Calculated properties

Task: estimate the r2SCAN ΔSCF on r2SCAN+rVV10 geometries result for a C atom (in CH3Cl2Si; bonded to 3 H and Si) of reacted SiMeCl3 (split into CH3Cl2Si (on Hf and O) and Cl (on Hf)) on hydroxylated m-HfO2(-111) with terminal and bridging OH coverages of 2.3 and 2.3 nm⁻² (coverage 0.76 × 10¹⁴ cm⁻²) (remark: not checked against measurements; other products may be lower).
Answer: core-level C 1s binding-energy shift (relative to C bonded to 3 H and Si in gaseous SiMeCl3) -1.37 eV, initial-state part of the C 1s shift (relative to C bonded to 3 H and Si in gaseous SiMeCl3) -0.41 eV and final-state (screening) part of the C 1s shift (relative to C bonded to 3 H and Si in gaseous SiMeCl3) -0.96 eV

Q: What does r2SCAN+rVV10 give for the band of the O-H stretch of OH bonded to Si (one mode per cell) at the reacting site after the step O-SiMe3* + AlCl3 → O-AlCl2* + SiMe3Cl (earlier: SiMe3(NMe2) binds at O-H and loses NMe2 as HNMe2) on α-cristobalite SiO2(101) surface with 4.9 single silanol groups per nm² (slab model with a cell area of 1.6 nm²) (remark: not checked against measurements; the product may have lower forms)?
A: The infrared intensity per cell for polarization perpendicular to the surface is 9.2 km/mol.